First-principles data

| crystal | symmetry | theory | net magnetization [Bohr magnetons per atom] |
|---|---|---|---|
| CaOHF | No. 198 | PBE0 | 0.00 |